Calculated properties

r2SCAN meta-GGA gives hexagonal ZnCuSc in P-6m2 an average QTAIM atomic volume of Sc of 11.4 Å³, an average QTAIM atomic volume of Cu of 18.5 Å³ and an average QTAIM atomic volume of Zn of 18.5 Å³.
r2SCAN meta-GGA predicts that Cs2NaZrOF5 in I4mm has an average QTAIM atomic volume of Cs of 31.9 Å³, an average QTAIM atomic volume of Na of 8.8 Å³, an average QTAIM atomic volume of Zr of 10.2 Å³, an average QTAIM atomic volume of O of 17.5 Å³ and an average QTAIM atomic volume of F of 15.7 Å³.
r2SCAN+rVV10 predicts that trigonal HgTlRbCl6 in P312 has an average QTAIM atomic volume of Rb of 29.1 Å³, an average QTAIM atomic volume of Tl of 17.7 Å³, an average QTAIM atomic volume of Hg of 19.8 Å³ and an average QTAIM atomic volume of Cl of 33.5 Å³.
r2SCAN+rVV10 predicts that orthorhombic ReSnO4Cl in Pmn21 has an average QTAIM atomic volume of Sn of 21.2 Å³, an average QTAIM atomic volume of Re of 10.9 Å³, an average QTAIM atomic volume of O of 15.0 Å³ and an average QTAIM atomic volume of Cl of 28.3 Å³.
r2SCAN+rVV10 gives monoclinic ordered CsHg0.5Cd0.5Br3 in P21/c an average QTAIM atomic volume of Cs of 39.2 Å³, an average QTAIM atomic volume of Hg of 20.6 Å³, an average QTAIM atomic volume of Cd of 16.8 Å³ and an average QTAIM atomic volume of Br of 37.0 Å³.
r2SCAN meta-GGA gives TiNi3Ga2 in P-3m1 an average QTAIM atomic volume of Ti of 9.3 Å³, an average QTAIM atomic volume of Ni of 13.0 Å³ and an average QTAIM atomic volume of Ga of 12.6 Å³.
r2SCAN meta-GGA gives EuGdCuS3 in Cmcm an average QTAIM atomic volume of Eu of 20.0 Å³, an average QTAIM atomic volume of Gd of 16.1 Å³, an average QTAIM atomic volume of Cu of 13.1 Å³ and an average QTAIM atomic volume of S of 26.7 Å³.
r2SCAN meta-GGA gives orthorhombic CdPt2Sr2 in Immm an average QTAIM atomic volume of Sr of 19.4 Å³, an average QTAIM atomic volume of Pt of 30.4 Å³ and an average QTAIM atomic volume of Cd of 24.9 Å³.
r2SCAN+rVV10 gives trigonal ordered RbYTe0.5Se1.5 in P3m1 an average QTAIM atomic volume of Rb of 28.5 Å³, an average QTAIM atomic volume of Y of 15.7 Å³, an average QTAIM atomic volume of Te of 46.3 Å³ and an average QTAIM atomic volume of Se of 39.3 Å³.
r2SCAN+U predicts that MnTaVO6 in P-31c has an average QTAIM atomic volume of Mn of 9.8 Å³, an average QTAIM atomic volume of Ta of 9.0 Å³, an average QTAIM atomic volume of V of 6.2 Å³ and an average QTAIM atomic volume of O of 12.5 Å³.
r2SCAN+rVV10 gives trigonal Nb3SeI4Br3 in P3m1 an average QTAIM atomic volume of Nb of 14.8 Å³, an average QTAIM atomic volume of Se of 28.7 Å³, an average QTAIM atomic volume of I of 38.2 Å³ and an average QTAIM atomic volume of Br of 31.4 Å³.
r2SCAN+rVV10 predicts that monoclinic InZnNaCl4 in P21/m has an average QTAIM atomic volume of Na of 9.7 Å³, an average QTAIM atomic volume of Zn of 11.9 Å³, an average QTAIM atomic volume of In of 30.2 Å³ and an average QTAIM atomic volume of Cl of 32.1 Å³.
r2SCAN+U gives monoclinic Cu3AgF6 in C2/m an average QTAIM atomic volume of Ag of 18.1 Å³, an average QTAIM atomic volume of Cu of 10.7 Å³ and an average QTAIM atomic volume of F of 12.3 Å³.
r2SCAN meta-GGA gives orthorhombic Co8PrP5 in Pmmn an average QTAIM atomic volume of Pr of 18.4 Å³, an average QTAIM atomic volume of Co of 10.2 Å³ and an average QTAIM atomic volume of P of 14.0 Å³.
r2SCAN meta-GGA predicts that orthorhombic PdMg3Ca in Pnma has an average QTAIM atomic volume of Ca of 17.5 Å³, an average QTAIM atomic volume of Mg of 15.9 Å³ and an average QTAIM atomic volume of Pd of 53.2 Å³.
r2SCAN+U gives beta-V2Mn2O7 an average QTAIM atomic volume of Mn of 10.3 Å³, an average QTAIM atomic volume of V of 7.2 Å³ and an average QTAIM atomic volume of O of 15.0 Å³.
r2SCAN meta-GGA gives tetragonal Zn5AgPd2Mg2 in P4/mbm an average QTAIM atomic volume of Mg of 6.3 Å³, an average QTAIM atomic volume of Pd of 22.6 Å³, an average QTAIM atomic volume of Ag of 20.6 Å³ and an average QTAIM atomic volume of Zn of 16.4 Å³.
r2SCAN meta-GGA predicts that monoclinic Hf5ScP6 in C2/m has an average QTAIM atomic volume of Sc of 10.3 Å³, an average QTAIM atomic volume of Hf of 13.2 Å³ and an average QTAIM atomic volume of P of 23.1 Å³.
r2SCAN meta-GGA predicts that orthorhombic Pt2U in Cmcm has an average QTAIM atomic volume of U of 18.5 Å³ and an average QTAIM atomic volume of Pt of 20.3 Å³.
r2SCAN meta-GGA gives VInO4-III an average QTAIM atomic volume of In of 11.6 Å³, an average QTAIM atomic volume of V of 7.7 Å³ and an average QTAIM atomic volume of O of 15.5 Å³.
r2SCAN+rVV10 predicts that trigonal Bi2Y3Te in P-3m1 has an average QTAIM atomic volume of Y of 17.4 Å³, an average QTAIM atomic volume of Bi of 44.0 Å³ and an average QTAIM atomic volume of Te of 42.4 Å³.
r2SCAN meta-GGA predicts that cubic Pb3Yb in Pm-3m has an average QTAIM atomic volume of Yb of 18.9 Å³ and an average QTAIM atomic volume of Pb of 32.1 Å³.
r2SCAN+rVV10 predicts that monoclinic C14H10IN in Cc has an average QTAIM atomic volume of C of 11.1 Å³, an average QTAIM atomic volume of H of 6.7 Å³, an average QTAIM atomic volume of N of 10.8 Å³ and an average QTAIM atomic volume of I of 45.0 Å³.
r2SCAN meta-GGA predicts that hexagonal Al6Pd4La in P-6m2 has an average QTAIM atomic volume of La of 21.7 Å³, an average QTAIM atomic volume of Pd of 27.9 Å³ and an average QTAIM atomic volume of Al of 9.1 Å³.
r2SCAN meta-GGA gives monoclinic ZnIr2Rh in C2/m an average QTAIM atomic volume of Rh of 14.1 Å³, an average QTAIM atomic volume of Ir of 15.7 Å³ and an average QTAIM atomic volume of Zn of 10.1 Å³.
r2SCAN meta-GGA gives orthorhombic Al5CuIrSr in Imm2 an average QTAIM atomic volume of Sr of 18.9 Å³, an average QTAIM atomic volume of Ir of 40.1 Å³, an average QTAIM atomic volume of Cu of 28.5 Å³ and an average QTAIM atomic volume of Al of 11.9 Å³.
r2SCAN meta-GGA gives monoclinic ordered In0.5GaAl0.5S3 in C2/c an average QTAIM atomic volume of In of 14.9 Å³, an average QTAIM atomic volume of Ga of 12.5 Å³, an average QTAIM atomic volume of Al of 5.0 Å³ and an average QTAIM atomic volume of S of 26.5 Å³.
r2SCAN+rVV10 predicts that orthorhombic La3SbP in Pnma has an average QTAIM atomic volume of La of 26.6 Å³, an average QTAIM atomic volume of Sb of 42.9 Å³ and an average QTAIM atomic volume of P of 30.5 Å³.
r2SCAN meta-GGA predicts that orthorhombic ordered ScPd2Ge0.5Si0.5 in Amm2 has an average QTAIM atomic volume of Sc of 10.9 Å³, an average QTAIM atomic volume of Pd of 19.8 Å³, an average QTAIM atomic volume of Ge of 15.4 Å³ and an average QTAIM atomic volume of Si of 13.4 Å³.
r2SCAN+rVV10 predicts that tetragonal VPdRbS4 in I4/mcm has an average QTAIM atomic volume of Rb of 27.2 Å³, an average QTAIM atomic volume of Pd of 22.6 Å³, an average QTAIM atomic volume of V of 9.5 Å³ and an average QTAIM atomic volume of S of 31.2 Å³.
r2SCAN meta-GGA predicts that monoclinic Ga2Cu3Mg2 in C2/m has an average QTAIM atomic volume of Mg of 6.3 Å³, an average QTAIM atomic volume of Cu of 17.5 Å³ and an average QTAIM atomic volume of Ga of 21.2 Å³.
r2SCAN+rVV10 predicts that TiV2Te6 in P-1 has an average QTAIM atomic volume of Ti of 10.8 Å³, an average QTAIM atomic volume of V of 11.5 Å³ and an average QTAIM atomic volume of Te of 35.0 Å³.